DFT results

According to r²SCAN, Sn2Ni2ZrSc (space group R3m) has an elastic shear modulus of 59.1 GPa, a Young modulus of 152 GPa, a Poisson's ratio ν of 0.28, a mass per unit volume of 7.09 g/cm^3, a bulk modulus B of 116 GPa and a universal anisotropy index A^U of 0.15.

According to r²SCAN, Mg6CaBa5 (space group Immm) has an average partial charge on barium by Bader partitioning of 0.89 e, an average partial charge on calcium by Bader partitioning of 1.20 e and an average partial charge on magnesium by Bader partitioning of -0.94 e.